compound, case, functional, remark, result
clean NiSi(010) surface (indexed in Pnma with b as the shortest axis), "C atom (bonded to 3 H and Ga; one of 2 alike) of intact adsorbed GaMe3, adsorbate coverage of 0.89 per nm²", PBEsol ΔSCF on r²SCAN+rVV10 geometries, "not checked against measurements; the thin slab distorts; the surface is metastable, as it has a lower form; at best metastable, as a reacted form is lower", "C 1s core-electron binding energy shift (ΔCEBE) from C attached to 3 H and one Ga in gaseous Me3Ga, with the substrate's pre-adsorption work function φ added -1.70 eV"
[Zr(OH)₂(H₂O)₆]²⁺ + C₄H₆O₆ = [Zr(C₄H₄O₆)(H₂O)₆]²⁺ + 2 H₂O (aqueous), "ligand, in any protonation state: L-tartrate", PBE0-D3(BJ)/SMD//B3LYP-D4 with no outer waters, "not checked against measurements, and ωB97M-V/SMD's mean absolute error on binding constants is 8.1 log units", log_10 K (25 °C) 9.0